Simulation summary

According to DFT-r2SCAN, Ba6RhIn2 in P2_1/c, no. 14 has a m(Rh) of 0.09 μB and a m(In) of 0.40 μB.
According to r²SCAN+rVV10, C20H16Cu2N4O21V8 in P-1, no. 2 has a m(Cu) of 0.64 μB.